Simulation summary

r²SCAN+rVV10//rev-vdW-DF2 predicts that the reaction SiH3CH3* → CH3* + SiH3* on Si-terminated PtSi(011) (axes b < a < c) precovered with 6.3 Cl per nm² (1.58 nm² cell) (remark: the same calculation in rev-vdW-DF2 missed its lab check on clean surfaces' barriers; the surface itself rearranges; only an estimate, as no saddle converged) has an activation barrier from the adsorbed reactant of 2.16 eV and a reverse activation barrier from the separately adsorbed products of 1.74 eV.
HSE06 predicts that a pair made of a S dopant on an As site and a Sn dopant on a Ga site in gallium arsenide (most stable geometry for each charge state) (remark: the pair may not be bound) has a change in formation energy at a hydrostatic volume change of -1.5% (charge +2, Fermi level at the valence band top) of 78 meV, a change in formation energy at a hydrostatic volume change of +1.5% (charge +2, Fermi level at the valence band top) of -76 meV, a change in formation energy at -2% biaxial strain in the (001) plane in the most favourable orientation (charge +2, Fermi level at the valence band top) of 276 meV, a change in formation energy at +2% biaxial strain in the (001) plane in the most favourable orientation (charge +2, Fermi level at the valence band top) of 153 meV, a change in formation energy at -1% strain under uniaxial stress along [110] in the most favourable orientation (charge +2, Fermi level at the valence band top) of 146 meV and a change in formation energy at +1% strain under uniaxial stress along [110] in the most favourable orientation (charge +2, Fermi level at the valence band top) of 36 meV.
HSE06 on r²SCAN geometries gives an O atom (bonded to 1 In and 2 Ga; 2.78 Å from the defect) at an O vacancy holding two H (charge 0; as two H on metals; the missing O was bonded to 2 In and 2 Ga; nearest metals Ga at 1.6 Å, Ga at 1.9 Å, In at 2.9 Å, In at 3.4 Å and In at 3.5 Å) in amorphous In-Ga-Zn-O (In:Ga:Zn = 3:2:1) (remark: such values missed their lab check; a learned potential made the glass; includes a lasting rearrangement of the glass) a quadrupole coupling C_Q of ¹⁷O of 4.74 MHz.
LAK with a full core hole on r²SCAN geometries gives an O atom (neighbours Zn at 2.03 Å (which has 4 O), In at 2.14 Å (5 O), In at 2.25 Å (6 O), In at 2.29 Å (6 O); 2.67 Å from the defect) at an O vacancy (charge 0; the missing O was bonded to 3 In and 1 Zn; nearest metals In at 1.7 Å, In at 2.2 Å, Zn at 2.3 Å, In at 2.7 Å and Zn at 3.4 Å) in indium zinc oxide (amorphous, 2 In per 1 Zn) (broadening of 1 eV, energy axis shifted so the ZnO peak matches experiment) (remark: not checked against measurements; a learned potential made the glass; it may ionize in a larger cell) a peak cross-section of the O K-edge absorption (1st of 2 peaks) of 0.97 Mb and a peak cross-section of the O K-edge absorption (2nd of 2 peaks) of 0.69 Mb.
r2SCAN gives a Zn atom (bonded to 4 O; 3.93 Å from the defect) at interstitial H (charge -1; as a hydroxyl; nearest metals Ga at 2.5 Å, In at 2.7 Å, In at 3.0 Å, Ga at 3.1 Å and Zn at 3.1 Å) in amorphous In-Ga-Zn-O (In:Ga:Zn = 1:2:1) (remark: not checked against measurements; a learned potential made the glass; it may ionize in a larger cell; metals trap two of the electrons, and in HSE06 such forms are almost never as stable as charge +1; without the cell's charged background, about 0.2 eV higher per unit of positive charge; with the core hole its sign may differ) an initial-state Zn 1s binding-energy shift (relative to its element's mean in the defect-free film) of -0.01 eV and an initial-state Zn 1s binding-energy shift (relative to the same atom without the defect) of -0.12 eV.
rev-vdW-DF2 predicts that OH adsorbed on Ir(111) precovered with 1.9 hfac per nm² (1.61 nm² cell, hfac: hexafluoroacetylacetonate) (remark: the layer rearranges into a higher form than its reference, and a lower one may exist) has a shortest bond from adsorbate O to surface Ir of 1.97 Å and a O-H bond length within the adsorbate of 0.98 Å.
PBE0-D3(BJ) on r²SCAN+rVV10 geometries predicts that the reaction Si-CH3 + HBr → Si-Br + CH4 of one molecule with one Si-CH3 bond in OSG network (SiCOH) of composition Si22C22O33H66 with as many CH3 groups as silicon atoms (d(Si–C) = 1.84 Å for a single typical bond, Si–O = 1.63, 1.63, 1.63 Å and Si–C = 1.84 Å at the attacked Si, leaving C bound to 3 H and 1 Si at 111°, 111°, 111° to the bond) (remark: the same calculation in r2SCAN+rVV10 missed its lab check on reaction energies; the glass is a bond-switching model) has a reaction energy (from the free gas and the empty glass, with the by-product removed to the gas, negative if favourable) of -1.03 eV.
PBEsol gives Ru-site Mo at the [1-10] symmetric tilt Σ3 (111) grain boundary in CsCl-type RuAl (solute concentration at the boundary of 1 atom/0.62 nm²) (remark: not checked against measurements) a segregation energy from a substitutional site in bulk RuAl (negative if bound) (most stable site) of -0.77 eV.
PBEsol gives the band of the antisymmetric Ir-O stretch of O bonded to C and Ir (mixed with the C-C stretch of CH3 bonded to C; one mode per cell) at the reacting site after the step Si-H* + Ir(acac)3 → Si-Ir(acac)2* + Hacac on Si(100)-(2×1):H with one H bonded to each Si of every dimer (simulation cell of 1.2 nm²) (remark: the product may have lower forms) a mean length of the stretching bonds of 1.995 Å.
r2SCAN gives an O atom (neighbours Ga at 1.85 Å (which has 4 O), In at 2.08 Å (5 O), In at 2.19 Å (6 O); 2.56 Å from the defect) at interstitial H (charge -1; as H on metal; nearest metals Ga at 1.5 Å, Ga at 2.8 Å, Ga at 3.0 Å, Ga at 3.3 Å and In at 3.4 Å) in indium gallium oxide (amorphous, 1 In per 2 Ga) (remark: such values missed their lab check; a learned potential made the glass; usually not the lowest form at this charge) a quadrupole coupling C_Q of ¹⁷O of 5.41 MHz and a field-gradient asymmetry η of 0.65.
harmonic transition-state theory on RPBE//rev-vdW-DF2 predicts that the reaction Ru(cymene)(tmm)* → Ru(cyclo[C(CH(CH3)2)CHCHC(CH2)CHCH])(tmm)* + H* on Ru(0001) precovered with 1.9 tmm per nm² (1.59 nm² cell, cymene: p-cymene, tmm: trimethylenemethane) (remark: the barrier may be too high, as the path starts above the reactants' lowest state; may be too fast, as any rise to the separated fragments isn't counted; the reactant is unbound in this method, so this means little) has a log10 of the forward rate constant in s⁻¹ (200 °C) of -16.1, a log10 of the forward rate constant in s⁻¹ (300 °C) of -11.2 and a log10 of the forward rate constant in s⁻¹ (400 °C) of -7.8.
harmonic transition-state theory on RPBE//rev-vdW-DF2 gives bond cleavage in SiH3CH3* yielding SiH2CH3* and H* on the Co/Si-terminated (100) facet of CoSi decorated with Si adatoms at 13.7 nm⁻² (A = 1.17 nm²) a log10 of the backward rate constant in s⁻¹ (300 °C, per site at unit coverages) of -4.2 and a log10 of the reaction probability per collision from the gas (300 °C) of -11.1.